We ran r2SCAN on the Zn-Sc-Zr compound ZnSc4Zr in P4/mmm and found that its phonon contribution to the basal-plane electrical resistivity at 300 K is 78.96 μΩ cm, its phonon-induced electrical resistivity in the c direction at 300 K is 107.5 μΩ cm, its λ is 0.577 and its electron mean free path (EMFP) at 300 K is 2.480 nm. When the Ba-La-Cu compound BaLa2Cu in P4mm (in the BaLa2Ag lattice) is calculated with r2SCAN, the average distance from each atom to its closest neighbor is 3.376 Å and the mean distance d_avg of the 13 nearest atoms from the Cu site is 3.559 Å.